cubic Al3Sc (Pm-3m, #221), isolated 1.3 nm thick (110) slab, 9 atomic layers, both faces Al-terminated, with 4.2 N atoms/nm² adsorbed in an ordered layer on the top face, 300 K, current along [001], by projection on atomic spheres by DFT (r2SCAN) → fraction of the ballistic conductance carried by the adsorbed N atoms 3.3 %, G_layer/G_total (ballistic, layer 1 from the top, Al) 3.8 %, proportion of the total ballistic conductance G_bal on the Al and Sc atoms of plane 2 from the top 13.2 %, G_layer/G_total (ballistic, layer 3 from the top, Al) 5.0 %, proportion of the total ballistic conductance G_bal on the Al and Sc atoms of plane 4 from the top 17.8 %, G_layer/G_total (ballistic, layer 5 from the top, Al) 4.8 %